DFT results

## CoFe (space group Cmmm), +1.5% uniaxial strain parallel to [001]
SevenNet-l3i5 (machine-learned potential) results
strain energy: 0.628 meV per atom
uniaxial stress (+ tensile, − compressive): 1.521 GPa

## wurtzite InP, shear strain of +2.25% between the [11-20] and [1-100] directions
Vashishta (force field) results
strain energy: 1.264 meV per atom
shear component of the stress tensor: 0.687 GPa

## Pb4GeSn3 (space group P2), +2% uniaxial strain parallel to [001]
PET-OMat-S (machine-learned potential) results
strain energy: 0.958 meV per atom
uniaxial stress (+ tensile, − compressive): 0.427 GPa

## Sb2SSeTe (space group R3m), biaxially strained by +0.75% in the (0001) plane
PET-MAD-S 1.6+D3(BJ) (machine-learned potential) results
strain energy: 0.682 meV per atom
mean in-plane normal stress in the tension-positive convention: 0.541 GPa